Calculated properties

Ca2AuCu3Ge4 (P-4m2), neutral Cu-on-Ge antisite (site 3 of 3), 30-atom cell, from the pure elements by DFT-LDA (remark: doubtful: it includes the strain energy of another functional's geometry) => E_f 1.44 eV
Ta5Cu4Ge4 (P-1), neutral Ta-on-Cu antisite, 26-atom cell, from the pure elements by r2SCAN+SOC (remark: doubtful: it includes the strain energy of another functional's geometry) => E_f 1.40 eV
Ni2AgZnF8 (Cmmm), neutral F vacancy (next to 1 Ag, 1 F and 2 Ni), 24-atom cell, from the pure elements by HSE (remark: not the ground state; doubtful: it includes the strain energy of another functional's geometry) => E_f 2.24 eV
Ta2Mn3Ge (R-3m, #166), neutral vacancy on the Mn sublattice, 24-site supercell, all Δμ = 0 relative to the elemental phases by PET-OMat-S (machine-learned potential) => E_f 2.08 eV
Y3Pd12Ag (P4/mmm), neutral Y vacancy (site 2 of 2), 32-atom cell, from the pure elements by GGA-PBEsol => E_f 5.42 eV
Ti2PBi (P63/mmc), neutral P-on-Bi antisite, 32-atom cell, from the pure elements by HSE (remark: doubtful: it includes the strain energy of another functional's geometry) => E_f -0.80 eV
ullmannite-type PdSbSe, neutral vacancy on the Sb sublattice, 24-site supercell, all Δμ = 0 relative to the elemental phases by r²SCAN => E_f 1.87 eV
Sn2GeSi (Pm, #6), neutral Sn self-interstitial, 24-site supercell, all Δμ = 0 relative to the elemental phases by GGA-PBEsol => E_f 1.64 eV
Ag2HgBr4 (I-42m), neutral Ar interstitial, 35-atom cell, from the pure elements by MS0 (remark: doubtful: it includes the strain energy of another functional's geometry) => E_f 0.82 eV
LaTi2Ir2 (I4/mmm, #139), neutral vacancy on the Ti sublattice, 25-site supercell, all Δμ = 0 relative to the elemental phases by PET-OMat-S (machine-learned potential) => E_f 2.65 eV
Mo2Ru3Si3Ge2 (P2/m), neutral Si vacancy (next to 2 Ge, 2 Mo, 6 Ru and 4 Si), 30-atom cell, from the pure elements by r²SCAN => E_f 1.13 eV
CaAlF6 (Fm-3m, #225), neutral antisite Ca on the Al sublattice, 32-site supercell, all Δμ = 0 relative to the elemental phases by SevenNet-0 (machine-learned potential) => E_f 5.54 eV
zircon-type ScAsO4, neutral vacancy on the O sublattice, 36-site supercell, all Δμ = 0 relative to the elemental phases by WC (remark: doubtful: it includes the strain energy of another functional's geometry) => E_f 2.06 eV
ZnGa2O4 (Imma, #74), neutral vacancy on the Zn sublattice, 28-site supercell, all Δμ = 0 relative to the elemental phases by r2SCAN+rVV10 => E_f 6.07 eV
Hf6VSb2 (P31m, #157), neutral antisite Hf on the Sb sublattice, 27-site supercell, all Δμ = 0 relative to the elemental phases by GGA-PBEsol => E_f 2.88 eV
V2RhC (P63/mmc), neutral V vacancy, 32-atom cell, from the pure elements by HSE (remark: doubtful: it includes the strain energy of another functional's geometry) => E_f 4.22 eV
SnTiNb2S8, neutral vacancy on the S sublattice (site 7 of 8) in a sheet, 36-site supercell, all Δμ = 0 relative to the elemental phases by PET-MAD-S 1.6 (machine-learned potential) => E_f 1.72 eV
Ta4MoS3Se7 (R3m, #160), neutral vacancy on the Se sublattice (site 6 of 7), 45-site supercell, all Δμ = 0 relative to the elemental phases by r2SCAN+D3(BJ) => E_f 2.81 eV
SnBiSbTe4, neutral Te-on-Sb antisite in a sheet, 28-atom cell, from the pure elements by PET-OMat-S (machine-learned potential) => E_f 0.85 eV
Ca2HgBr6 (C2/m, #12), neutral vacancy on the Br sublattice (next to 2 Ca and 1 Hg), 27-site supercell, all Δμ = 0 relative to the elemental phases by HSE06+D3(BJ) (remark: doubtful: it includes the strain energy of another functional's geometry) => E_f 3.06 eV
Cd2ZnS2Se (R3), neutral S vacancy (next to 2 Cd and 2 Zn), 48-atom cell, from the pure elements by SCAN+rVV10 (remark: doubtful: it includes the strain energy of another functional's geometry) => E_f 2.99 eV
Pd3Au4 (Immm, #71), neutral vacancy on the Pd sublattice (next to 9 Au and 3 Pd), Au-rich environment, 35 atoms per supercell by r2SCAN+SOC (remark: doubtful: it includes the strain energy of another functional's geometry) => E_f 0.70 eV
Y2TiPt3Al4 (P-4m2, #115), neutral antisite Y on the Pt sublattice (5-fold site), 30-site supercell, all Δμ = 0 relative to the elemental phases by GGA-PBEsol => E_f 4.31 eV
Pd5Au2Sb (C2/m, #12), neutral vacancy on the Sb sublattice, 32-site supercell, all Δμ = 0 relative to the elemental phases by r²SCAN => E_f 2.87 eV
MgCd7Se4Te4 (P3m1), neutral Se-on-Te antisite (site 1 of 4), 48-atom cell, from the pure elements by HSE (remark: doubtful: it includes the strain energy of another functional's geometry) => E_f -0.40 eV
YPd6Cu6 (C2/m, #12), neutral B interstitial, 26-site supercell, all Δμ = 0 relative to the elemental phases by HSE (remark: doubtful: it includes the strain energy of another functional's geometry) => E_f 0.44 eV
Hf2Co12Si7 (P-6, #174), neutral vacancy on the Co sublattice (11-fold site), 42-site supercell, all Δμ = 0 relative to the elemental phases by r2SCAN+rVV10 (remark: doubtful: it includes the strain energy of another functional's geometry) => E_f 0.91 eV
Nb2WCo9 (R3m), neutral Nb vacancy (site 2 of 2), 36-atom cell, from the pure elements by GGA-PBEsol => E_f 4.90 eV
Co2PtNi2Al5 (P4mm, #99), neutral antisite Pt on the Co sublattice (site 2 of 2), 40-site supercell, all Δμ = 0 relative to the elemental phases by GGA-PBEsol => E_f -0.59 eV
In8P7As (Pmmm), neutral In vacancy (site 3 of 4), 32-atom cell, from the pure elements by DFT-LDA (remark: doubtful: it includes the strain energy of another functional's geometry) => E_f 2.22 eV
Ba2Ru3O10 (P-1, #2), neutral vacancy on the O sublattice (site 2 of 4), 30-site supercell, all Δμ = 0 relative to the elemental phases by r2SCAN+D3(BJ) => E_f 0.98 eV
ZrTi4NbN6 (P3m1, #156), neutral vacancy on the Ti sublattice (site 3 of 4), 48-site supercell, all Δμ = 0 relative to the elemental phases by HSE (remark: doubtful: it includes the strain energy of another functional's geometry) => E_f 3.13 eV